Calculated properties

Crystal; Case; Functional; Result
second transition state in the aqueous cleavage of the Si-O bond of Si(OH)3-OH by HF; "4 further explicit waters, etchant at 1 mol/L, associative path; at this point: H transfer"; B3LYP-D4/C-PCM; "Si-O bond distance (bond to the leaving group) 1.798 Å; modulus of the imaginary frequency ωi 482 cm-1"
second transition-state structure for H3PO4 cleavage of the Si-O bond in water for the organosilicate low-k dielectric cluster Si(CH3)F2-OSiH3; "3 further explicit waters, etchant at 1 mol/L, associative path; at this point: H transfer"; B3LYP-D4/C-PCM; "Si-O bond distance (bond to the leaving group) 1.856 Å; modulus of the imaginary frequency ωi 442 cm-1"
second transition state in the aqueous cleavage of the Si-O bond of Si(OSiH3)3-OSiH3 (a cluster model of SiO2) by HF with H3PO4; "3 further explicit waters, etchant at 1 mol/L, its parts already together, associative path; at this point: H transfer"; B3LYP-D4/C-PCM; "Si-O bond distance (bond to the leaving group) 1.835 Å; modulus of the imaginary frequency ωi 572 cm-1"
first transition state in the aqueous cleavage of the Si-O bond of Si(OH)3-OH by acid hydrolysis with H3O⁺; "1 further explicit water, etchant at 1 mol/L, associative path; at this point: Si-O forms and H transfer"; B3LYP-D4/C-PCM; "Si-O bond distance (bond to the leaving group) 1.759 Å; modulus of the imaginary frequency ωi 130 cm-1; forming Si–O bond distance 2.252 Å; forming bond–leaving group bond angle 178 deg"
the second transition state in the aqueous cleavage of the Si-O bond of SiF-O at a bridgehead of the cage Si(OSiH2O)3SiH (a cluster model of SiO2) by HF; "3 further explicit waters, etchant at 1 mol/L, associative path; at this point: H transfer"; B3LYP-D4/C-PCM; "Si-O bond distance (bond to the leaving group) 1.904 Å; modulus of the imaginary frequency ωi 376 cm-1"
first transition state in the aqueous cleavage of the Si-O bond of Si(OH)2F-OH by HO2⁻ (keeping its O-O bond); "3 further explicit waters, etchant at 1 mol/L, associative path; at this point: Si-O forms"; B3LYP-D4/C-PCM; "Si-O bond distance (bond to the leaving group) 1.639 Å; modulus of the imaginary frequency ωi 45 cm-1; forming Si–O bond distance 2.422 Å; forming bond–leaving group bond angle 80 deg"
first intermediate in the aqueous cleavage of the Si-O bond of Si(NH2)(OH)2-OSiH3 (a cluster model of silicon oxynitride) by HF2⁻ with NH4⁺; "3 further explicit waters, etchant at 1 mol/L, its parts already together, associative path; at this point: adduct"; B3LYP-D4/C-PCM; "Si-O bond distance (bond to the leaving group) 1.659 Å; new Si–F bond length 1.718 Å; angle θ between the newly formed bond and the bond to the leaving group (LG) 93 deg"
third TS in the aqueous-phase acid hydrolysis of the Si-O bond of Si(OH)2F-OSi(OH)3 (a cluster model of SiO2) with H3O⁺; "4 further explicit waters, etchant at 1 mol/L, associative path; at this point: H transfer"; B3LYP-D4/C-PCM; "Si-O bond distance (bond to the leaving group) 1.877 Å; modulus of the imaginary frequency ωi 542 cm-1"
third transition state for Si–O bond cleavage in Si(OSiH3)(OH)2-OSiH3 (SiO2 cluster model) by H3PO4 in water; "1 further explicit water, etchant at 1 mol/L, associative path; at this point: Si-O breaks"; B3LYP-D4/C-PCM; "Si-O bond distance (bond to the leaving group) 2.250 Å; modulus of the imaginary frequency ωi 87 cm-1"
the second transition state in the aqueous cleavage of the Si-O bond of SiF3-OAl(OH)2(H2O) (a cluster model of a silicate of Al) by water (helped by H3PO4); "3 further explicit waters, etchant at 1 mol/L, associative path; at this point: Si-O forms and H transfer"; B3LYP-D4/C-PCM; "Si-O bond distance (bond to the leaving group) 1.706 Å; modulus of the imaginary frequency ωi 744 cm-1; forming Si–O bond distance 2.382 Å; forming bond–leaving group bond angle 85 deg"